{"compound": "XA-type Fe2CoSi", "system": "Rh_Co defect, substitution level 1/8", "method": "HSE06", "remark": "doubtful: it includes the strain energy of another functional's geometry", "ΔE_sub [eV]": -1.69}
{"compound": "h-GaTe", "system": "Zn_Te defect, substitution level 1/16", "method": "PET-OMat-S+D3(BJ) (machine-learned potential)", "ΔE_sub [eV]": 2.30}
{"compound": "sinoite (Si2N2O)", "system": "Na_Si defect, substitution level 1/12", "method": "MACE-MPA-0 (machine-learned potential)", "ΔE_sub [eV]": 7.75}
{"compound": "CaBi2SnO6", "space_group": "No. 146", "system": "Ga_Sn defect, substitution level 1/4", "method": "PBEsol", "ΔE_sub [eV]": 1.24}
{"compound": "Cu2ZnSnS4", "space_group": "No. 121", "system": "P_Sn defect, substitution level 1/4", "method": "PBEsol", "ΔE_sub [eV]": 1.58}
{"compound": "Zr3Zn3N", "space_group": "No. 227", "system": "Ta_Zr defect, substitution level 1/12", "method": "r²SCAN+SOC", "remark": "doubtful: it includes the strain energy of another functional's geometry", "ΔE_sub [eV]": 0.87}
{"compound": "Sc4Au3Sn", "space_group": "R-3m", "system": "Al substituting for Sn, 1 in 4", "method": "optB88-vdW", "remark": "doubtful: it includes the strain energy of another functional's geometry", "ΔE_sub [eV]": -0.08}
{"compound": "ordered Ba0.5Ca0.5HfO3", "space_group": "No. 44", "system": "Cl_O defect (site 2 of 3), substitution level 1/18", "method": "BEEF-vdW", "remark": "doubtful: it includes the strain energy of another functional's geometry", "ΔE_sub [eV]": 4.99}
{"compound": "Ta3Sn", "space_group": "Pm-3n", "system": "Ca substituting for Sn, 1 in 8", "method": "HSE06", "ΔE_sub [eV]": 4.30}
{"compound": "Ba3Sr4O7", "space_group": "No. 71", "system": "Ca_Sr defect (site 2 of 2), substitution level 1/8", "method": "PET-MAD-S 1.6+D3(BJ) (machine-learned potential)", "ΔE_sub [eV]": 0.01}
{"compound": "Al8C3N4", "space_group": "No. 166", "system": "As_Al defect (next to 1 N), substitution level 1/24", "method": "r²SCAN+D4", "remark": "doubtful: it includes the strain energy of another functional's geometry", "ΔE_sub [eV]": 4.44}
{"compound": "Ba2NbIrO6", "space_group": "No. 225", "system": "Rb_Ba defect, substitution level 1/6", "method": "SevenNet-l3i5 (machine-learned potential)", "ΔE_sub [eV]": 2.44}